SrMgZn (space group P-6m2), (11-20) surface, 4.8 Å film; GGA-PBEsol; E$_{vac}$ − E$_{F}$: 3.01 eV
Ru$_{2}$Si, (010)-oriented film, thickness ≈ 8 Å; optB88-vdW; E$_{vac}$ − E$_{F}$: 4.83 eV
CoGa$_{2}$ (001) surface (space group Cmcm), t$_{film}$ = 17.2 Å; GGA-PBEsol; E$_{vac}$ − E$_{F}$: 4.34 eV
TiPt (110) surface (space group P4/mmm), t$_{film}$ = 13.8 Å; r²SCAN+SOC; E$_{vac}$ − E$_{F}$: 4.32 eV
Ti$_{3}$Ge$_{2}$ (100) surface (space group P4/mbm), t$_{film}$ = 13.5 Å; WC; E$_{vac}$ − E$_{F}$: 3.56 eV
La$_{2}$Au$_{6}$Al (11$\bar{2}$0) surface (space group P$\bar{3}$m1), t$_{film}$ = 6.3 Å; HSE12; E$_{vac}$ − E$_{F}$: 4.17 eV
Mg2LaPd (space group Cmcm), (010) surface, 10.4 Å film; HSE; E$_{vac}$ − E$_{F}$: 2.76 eV
MoVS$_{4}$ (space group Cm), 2D slab, 1L nanosheet; HSE12; E$_{vac}$ − E$_{F}$: 6.15 eV
Ge$_{5}$Si$_{4}$C (11$\bar{2}$0) surface (space group R3m), t$_{film}$ = 5.7 Å; HSE; E$_{vac}$ − E$_{F}$: 4.62 eV
BaPdSi3 (space group I4mm), (100) surface, 4.4 Å film; r²SCAN; E$_{vac}$ − E$_{F}$: 3.42 eV
CoPt$_{2}$Ni (100) surface (space group I4/mmm), t$_{film}$ = 7.5 Å; r²SCAN+rVV10; E$_{vac}$ − E$_{F}$: 5.15 eV
WCo$_{3}$Al$_{2}$ (110) surface (space group P4/mmm), t$_{film}$ = 3.9 Å; r²SCAN; E$_{vac}$ − E$_{F}$: 4.73 eV
MnIr3 (space group Pm-3m), (111) surface, 8.7 Å film; HSE; E$_{vac}$ − E$_{F}$: 5.11 eV
YbZnPb, (10$\bar{1}$0)-oriented film, thickness ≈ 8 Å; r²SCAN; E$_{vac}$ − E$_{F}$: 4.16 eV
Rh5InAl4 (space group P4/mmm), (110) surface, 8.4 Å film; r²SCAN; E$_{vac}$ − E$_{F}$: 4.69 eV
Mg3La, (0001) film, about 8 Å thick, with Sc for the outermost La; vdW-DF-cx; E$_{vac}$ − E$_{F}$: 2.89 eV
LaAuAl (space group Imm2), (100) surface, 4.6 Å film; GGA-PBEsol; E$_{vac}$ − E$_{F}$: 3.43 eV
Zr5In3 (space group Fmmm), (110) surface, 12.7 Å film; r²SCAN; E$_{vac}$ − E$_{F}$: 4.14 eV
Y2NiGe, (010) film, about 8 Å thick (on the ordered crystal's own axes), with Pd for the outermost Ni; GGA-PBEsol; E$_{vac}$ − E$_{F}$: 3.42 eV
La$_{2}$Cu$_{2}$GeSn (11$\bar{2}$0) surface (space group P$\bar{6}$m2), t$_{film}$ = 8.8 Å; vdW-DF3-opt1; E$_{vac}$ − E$_{F}$: 3.71 eV
HfPd$_{2}$Sn, (110)-oriented film, thickness ≈ 9 Å; HSEsol; E$_{vac}$ − E$_{F}$: 4.32 eV
La$_{2}$Mn$_{2}$CGe$_{2}$ (010) surface (space group C2/m), t$_{film}$ = 4.1 Å; r²SCAN (remark: doubtful); E$_{vac}$ − E$_{F}$: 2.95 eV
Pt3Sb2 (space group Ibam), (010) surface, 11.0 Å film; r²SCAN+D3(BJ); E$_{vac}$ − E$_{F}$: 4.78 eV
BaZn2AsSb (space group P4/nmm), (100) surface, 7.3 Å film; r²SCAN+SOC; E$_{vac}$ − E$_{F}$: 3.67 eV